Calculated properties

| Formula | Symmetry | Functional | Result |
|---|---|---|---|
| Ti<sub>2</sub>AlSn | P4/mmm | r²SCAN | imaginary part of the interband dielectric function at 0.5 eV 76; imaginary part of the interband dielectric function at 0.75 eV 43; imaginary part of the interband dielectric function at 1 eV 28; imaginary part of the interband dielectric function at 1.25 eV 23; imaginary part of the interband dielectric function at 1.5 eV 18; imaginary part of the interband dielectric function at 2 eV 14 |
| Sr2MgPt3As4 | P-4m2 | r²SCAN | imaginary part of the interband dielectric function at 3 eV 7.6; imaginary part of the interband dielectric function at 5 eV 7.5 |
| BaSrGa<sub>4</sub> | P6/mmm | r²SCAN | imaginary part of the interband dielectric function at 3 eV 15; imaginary part of the interband dielectric function at 5 eV 7.3 |
| CaCdGe | P-62m | r²SCAN | imaginary part of the interband dielectric function at 0.5 eV 3.5; imaginary part of the interband dielectric function at 0.75 eV 3.9; imaginary part of the interband dielectric function at 1 eV 8.1; imaginary part of the interband dielectric function at 1.25 eV 10; imaginary part of the interband dielectric function at 1.5 eV 21; imaginary part of the interband dielectric function at 2 eV 36 |
| Ti<sub>3</sub>Co<sub>2</sub>Ga | P4/mmm | r²SCAN | imaginary part of the interband dielectric function at 0.5 eV 57; imaginary part of the interband dielectric function at 0.75 eV 36; imaginary part of the interband dielectric function at 1 eV 22; imaginary part of the interband dielectric function at 1.25 eV 23; imaginary part of the interband dielectric function at 1.5 eV 22; imaginary part of the interband dielectric function at 2 eV 21 |
| BaAl2Sn2 | P4/nmm | r²SCAN | imaginary part of the interband dielectric function at 0.5 eV 32; imaginary part of the interband dielectric function at 0.75 eV 21; imaginary part of the interband dielectric function at 1 eV 17; imaginary part of the interband dielectric function at 1.25 eV 15; imaginary part of the interband dielectric function at 1.5 eV 18; imaginary part of the interband dielectric function at 2 eV 23 |
| MgZr6Zn23 | Fm-3m | r²SCAN | imaginary part of the interband dielectric function at 0.5 eV 87; imaginary part of the interband dielectric function at 0.75 eV 45; imaginary part of the interband dielectric function at 1 eV 36; imaginary part of the interband dielectric function at 1.25 eV 30; imaginary part of the interband dielectric function at 1.5 eV 23; imaginary part of the interband dielectric function at 2 eV 21 |
| ScRu<sub>5</sub>Ga<sub>4</sub> | P4/mmm | r²SCAN | imaginary part of the interband dielectric function at 0.5 eV 63; imaginary part of the interband dielectric function at 0.75 eV 26; imaginary part of the interband dielectric function at 1 eV 16; imaginary part of the interband dielectric function at 1.25 eV 7.9; imaginary part of the interband dielectric function at 1.5 eV 6.0; imaginary part of the interband dielectric function at 2 eV 7.2 |
| Pd5GaSi | P4/mmm | r²SCAN | imaginary part of the interband dielectric function at 3 eV 10; imaginary part of the interband dielectric function at 5 eV 5.1 |
| LuCuAs<sub>2</sub> | P4/nmm | r²SCAN | imaginary part of the interband dielectric function at 3 eV 13; imaginary part of the interband dielectric function at 5 eV 8.3 |
| Ca<sub>3</sub>Zn<sub>11</sub> | Immm | r²SCAN | imaginary part of the interband dielectric function at 0.5 eV 106; imaginary part of the interband dielectric function at 0.75 eV 76; imaginary part of the interband dielectric function at 1 eV 48; imaginary part of the interband dielectric function at 1.25 eV 37; imaginary part of the interband dielectric function at 1.5 eV 30; imaginary part of the interband dielectric function at 2 eV 17 |
| La4ZnSe2S | P2/m | r2SCAN+rVV10 | imaginary part of the interband dielectric function at 0.5 eV 41; imaginary part of the interband dielectric function at 0.75 eV 29; imaginary part of the interband dielectric function at 1 eV 29; imaginary part of the interband dielectric function at 1.25 eV 23; imaginary part of the interband dielectric function at 1.5 eV 14; imaginary part of the interband dielectric function at 2 eV 5.4 |
| Ta4Al5 | I4/mmm | r²SCAN | imaginary part of the interband dielectric function at 3 eV 21; imaginary part of the interband dielectric function at 5 eV 14 |
| Y<sub>2</sub>P | R-3m | r2SCAN+rVV10 | imaginary part of the interband dielectric function at 3 eV 7.9; imaginary part of the interband dielectric function at 5 eV 7.6 |
| Ag<sub>2</sub>Zn | I4/mmm | r²SCAN | imaginary part of the interband dielectric function at 0.5 eV 26; imaginary part of the interband dielectric function at 0.75 eV 21; imaginary part of the interband dielectric function at 1 eV 9.8; imaginary part of the interband dielectric function at 1.25 eV 7.8; imaginary part of the interband dielectric function at 1.5 eV 3.2; imaginary part of the interband dielectric function at 2 eV 1.6 |
| Y2ScCuAl3Ge2 | Amm2 | r²SCAN | imaginary part of the interband dielectric function at 3 eV 15; imaginary part of the interband dielectric function at 5 eV 8.5 |